{"compound": "CaAg3O4", "space_group": "Pm-3n", "method": "r2SCAN meta-GGA", "total magnetic moment per atom [Bohr magnetons per atom]": 0.00}
{"compound": "CsScF4", "space_group": "P4/mmm", "method": "r2SCAN meta-GGA", "E_form [eV atom⁻¹]": -3.88}
{"compound": "CsSb₂F₇", "space_group": "No. 5", "method": "r2SCAN meta-GGA", "ρ [g/cm3]": 4.22, "formation energy ΔE_cp relative to the most competing phases [meV per atom]": 18, "cohesive energy per atom [eV atom⁻¹]": 3.83}
{"compound": "Li₄OsH₆", "space_group": "No. 167", "method": "r2SCAN meta-GGA", "E_form [eV atom⁻¹]": -0.48}
{"compound": "SnI4", "space_group": "P-43m", "method": "r2SCAN with spin-orbit coupling", "signed inversion gap at the r2SCAN level (positive if normal, negative if inverted) [eV]": 0.87}
{"compound": "ThZrSb", "space_group": "No. 139", "method": "r2SCAN+rVV10", "ρ [g/cm3]": 9.18, "formation energy ΔE_cp relative to the most competing phases [meV per atom]": -47, "cohesive energy per atom [eV atom⁻¹]": 5.84, "electronic density of states at the Fermi level N(E_F) [per eV per atom]": 0.72}
{"compound": "Mg₆PdAl₂", "space_group": "No. 189", "method": "DFT (PBE)", "E_form [eV atom⁻¹]": -0.19}
{"compound": "SrCd4", "space_group": "I4/mmm", "method": "DFT (PBEsol)", "E_form [eV atom⁻¹]": -0.25}
{"compound": "D019 Fe₃Ge", "method": "r2SCAN, from the Fermi surface", "mean free-carrier plasma frequency ω_pl [eV]": 4.88}
{"compound": "TiIr₅PtSn", "space_group": "No. 123", "method": "r2SCAN meta-GGA", "ρ [g/cm3]": 18.32, "formation energy ΔE_cp relative to the most competing phases [meV per atom]": 80, "cohesive energy per atom [eV atom⁻¹]": 6.63, "electronic density of states at the Fermi level N(E_F) [per eV per atom]": 0.61}
{"compound": "Au₂BrCl", "space_group": "No. 59", "method": "HSE06 hybrid DFT", "computed minimum direct band gap [eV]": 3.31}
{"compound": "CuGaGe₂P₄", "space_group": "No. 82", "system": "temperature: 300", "method": "Boltzmann equation in PET-MAD, on a structure that the potential relaxed and DFT didn't", "average lattice thermal conductivity at room temperature from the Boltzmann transport equation with a machine-learned potential [W/(m K)]": 33.66, "lattice thermal conductivity along the most conductive direction at room temperature from the Boltzmann transport equation with a machine-learned potential [W/(m K)]": 33.73, "smallest principal value of the MLIP-based BTE lattice thermal conductivity tensor at room temperature [W/(m K)]": 33.51, "ratio of maximum to minimum directional lattice thermal conductivity at room temperature from the Boltzmann transport equation with a machine learning interatomic potential": 1.01, "mean phonon thermal conductivity κ_ph at room temperature for isotopically pure material (Boltzmann transport, machine-learned force field) [W/(m K)]": 35.51, "MLIP-predicted mean relative line width of the phonon modes at room temperature from the Peierls-Boltzmann equation [%]": 0.9}
{"compound": "SnSe", "space_group": "No. 198", "method": "HSE06 hybrid DFT", "computed electronic band gap [eV]": 0.48, "measured": "SnSe (Pnma): band gap 0.9 eV (approximate)"}
{"compound": "GaTh3Se3", "space_group": "Pm-3m", "method": "r2SCAN+rVV10", "bulk modulus of elasticity [GPa]": 84, "shear modulus μ [GPa]": 40, "E [GPa]": 103}
{"compound": "B2 PdAl", "method": "r2SCAN meta-GGA", "minimum plasma energy over polarizations [eV]": 8.29, "solar absorption efficiency of a flat surface [%]": 24, "plasmonic figure of merit −ε′/ε″ at 633 nm": 6.05, "reflectance R at λ = 633 nm [%]": 90, "visible light transmission (VLT) at 10 nm film thickness [%]": 77, "polarization contrast in reflectance at 633 nm [points]": 0}
{"compound": "Li₂SiF₆", "space_group": "No. 164", "method": "r2SCAN meta-GGA", "total magnetic moment per atom [Bohr magnetons per atom]": 0.00}